Calculated properties

2H-MoS2, temperature: 300 by Boltzmann equation in r2SCAN+D4 → mean lattice thermal conductivity in r2SCAN with dispersion forces at 300 K 68.4 W/(m K), lattice thermal conductivity in its worst direction at 300 K by the Boltzmann equation in r2SCAN 3.77 W/(m K), ratio of the best direction's lattice thermal conductivity to the worst's at 300 K by the Boltzmann equation in r2SCAN 26.72, mean width of the phonons, as a share of their frequency, at 300 K by the Boltzmann equation in r2SCAN 0.19 %, share of the lattice thermal conductivity that is tunnelling between modes at 300 K by the Boltzmann equation in r2SCAN 0.04 % [observed: thermal conductivity = 52 W/(m K) (298 K, few-layer)]
SbTe2(0001) slab (P-3m1) by r2SCAN+rVV10 → work function 5.2 eV
BiAsO4 (P21/m) by r2SCAN+rVV10 → formation energy -1.5 eV per atom [observed: BiAsO4 (phase not stated): formation enthalpy = -795.21 kJ/mol (298.15 K)]
K2TlSb (Fm-3m), temperature: 300, bands: hse06, doping: 19 by r2SCAN's bands fitted to HSE06's (with spin-orbit coupling) → band gap of the bands used, in HSE06 with spin-orbit coupling, negative for an overlap 0.48 eV
La5Co3NbO13 (P21) by r2SCAN+U → shear modulus 57 GPa, Young's modulus 150 GPa
Te8Se (C2) by DFT-r2SCAN → calculated band gap 0.6 eV
ZnGa4 (R-3m) by r2SCAN+rVV10 → formation energy 0.1 eV per atom
AuVO3 (Fmmm) by DFT-r2SCAN → shear modulus 15 GPa, Young's modulus 39 GPa
Mg2Rh3Sb(10-11) slab (R-3m) by DFT-PBEsol → surface energy 1.4 J/m²
AuInGa (R-3m) by DFT-r2SCAN → bulk modulus 73 GPa
NaAgIn2Se4 (R-3m), temperature: 600, bands: hse06, carriers: holes, doping: 19 by phonons at Γ and the response to a field (r2SCAN) → static permittivity, as AMSET was given it 22.2, polar phonon's effective energy 23 meV
Mn2GaCr3Se8 (R-3m) by DFT-r2SCAN → density 5.27 g/cm³, energy above competing phases 33 meV/atom, cohesive energy 3.70 eV/atom
FeCo14Ge (P4/mmm) by r2SCAN, from the optical spectrum → plasma energy of the free electrons 4.66 eV
Pd2Al (Fm-3m), spin-orbit: if heavy by DFT-r2SCAN → phonon-limited resistivity at 300 K along the best direction in r2SCAN, with any correction for spin-orbit coupling 3.47 μΩ cm, ratio of the highest to the lowest resistivity by direction in r2SCAN, with any correction for spin-orbit coupling 1.00, phonon-limited resistivity at 77 K by Ziman's formula in r2SCAN, with any correction for spin-orbit coupling 0.60 μΩ cm, rise of the phonon-limited resistivity with temperature at 300 K in r2SCAN, with any correction for spin-orbit coupling 0.362 % per K, Drude lifetime of the electrons at 300 K in r2SCAN, with any correction for spin-orbit coupling 29.9 fs, plasma energy in r2SCAN, with any correction for spin-orbit coupling 6.86 eV
CaTi2SnO6 (R3) by G0W0 with the Bethe-Salpeter equation (from r2SCAN) (remark: estimated for the indirect exciton, with the direct one at 2.77 eV) → calculated optical gap by G0W0 and the Bethe-Salpeter equation 2.65 eV
orthorhombic SnS (Pnma) by DFT-HSE06 → calculated least direct gap 1.70 eV [observed: smallest direct gap = 1.3 eV (orthorhombic, bulk)]
Ba4Bi3HgO12 (P4/m) by r2SCAN+rVV10 → formation energy -2.0 eV per atom
CsCl-type NH4Cl (P-43m) by DFT-HSE06 → calculated band gap 6.5 eV
RbNdTe2 (R-3m) by r2SCAN+rVV10 → density 5.18 g/cm³, energy above competing phases -133 meV/atom
Cs2CdSiO4 (Pca21) by r2SCAN+rVV10 → net magnetic moment 0.0 μB per atom
Na4Ca2N (P-3m1) by r2SCAN+rVV10 → net magnetic moment 0.0 μB per atom
Fe2Se3S (P21) by DFT-HSE06 → calculated band gap 1.6 eV
AuAt (F-43m) by Boltzmann transport at a constant relaxation time (r2SCAN's bands fitted to HSE06's, with spin-orbit coupling) → peak power factor with electrons at 300 K for 10 fs 1.7 μW/(cm K²), peak power factor with electrons at 300 K for 10 fs along the best axis 1.7 μW/(cm K²), peak power factor with holes at 300 K for 10 fs 3.3 μW/(cm K²), peak power factor with holes at 300 K for 10 fs along the best axis 3.3 μW/(cm K²), Seebeck coefficient without doping at 300 K -4 μV/K, conductivity mass with 10²⁰ electrons per cm³ at 300 K 0.33 mₑ
Ge2Te3 (R-3) by Boltzmann equation in r2SCAN+rVV10 → share of the lattice thermal conductivity that is tunnelling between modes at 300 K by the Boltzmann equation in r2SCAN 12.00 %, ratio of the best direction's lattice thermal conductivity to the worst's at 300 K by the Boltzmann equation in r2SCAN 1.86, lattice thermal conductivity in its worst direction at 300 K by the Boltzmann equation in r2SCAN 0.50 W/(m K), mean width of the phonons, as a share of their frequency, at 300 K by the Boltzmann equation in r2SCAN 1.50 %, mean lattice thermal conductivity at 300 K by the Boltzmann equation in r2SCAN 0.78 W/(m K)
V2MoN3 (P-6m2), spin-orbit: if heavy by DFT-r2SCAN → phonon-limited resistivity at 300 K along the best direction 16.87 μΩ cm, ratio of the highest to the lowest resistivity by direction 1.12, phonon-limited resistivity at 77 K by Ziman's formula in r2SCAN, with any correction for spin-orbit coupling 0.62 μΩ cm, rise of the phonon-limited resistivity with temperature at 300 K in r2SCAN, with any correction for spin-orbit coupling 0.504 % per K, Drude lifetime of the electrons at 300 K in r2SCAN, with any correction for spin-orbit coupling 17.4 fs, plasma energy in r2SCAN, with any correction for spin-orbit coupling 3.93 eV
Sc2Si4O11 (C2/c) by DFT-r2SCAN → density 3.22 g/cm³, cohesive energy 6.67 eV/atom
BaHg5(21-30) slab (P6/mmm) by DFT-PBEsol → surface energy 0.5 J/m²
K3BaCoHf4O12 (P3m1) by r2SCAN+rVV10 → net magnetic moment 0.0 μB per atom
Li2BaTb2Sc2Te6 (R-3m) by r2SCAN, from the optical spectrum → plasma energy of the free electrons 2.47 eV
Sr6Mg23Zn (Fm-3m), (100) surface, another cut by DFT-r2SCAN → surface energy 0.7 J/m²
Th5Sb3(001) slab (P4/mmm) by DFT-r2SCAN → surface energy 0.7 J/m²
MgNb6O16 (P-1), temperature: 300 by DFT-r2SCAN → lattice thermal conductivity in its best direction at 300 K by the Boltzmann equation in r2SCAN 3.97 W/(m K), mean lattice thermal conductivity with one isotope of each element at 300 K by the Boltzmann equation in r2SCAN 3.07 W/(m K), share of the heat-carrying phonons' scattering that is by four-phonon collisions at 300 K by the Boltzmann equation in r2SCAN 11.6 %, free path beyond which half of the heat is carried at 300 K by the Boltzmann equation in r2SCAN 11.7 nm, lattice thermal conductivity along a at 300 K by the Boltzmann equation in r2SCAN 3.04 W/(m K), lattice thermal conductivity along b at 300 K by the Boltzmann equation in r2SCAN 2.90 W/(m K)